Calculated properties

I4/mmm Sr4P2O(101) on P-3m1 SrMg2Sb2(0001) by r2SCAN+rVV10 → W_sep 1.06 J m⁻², shortest distance across the interface 1.98 Å, interface dipole potential -2.39 eV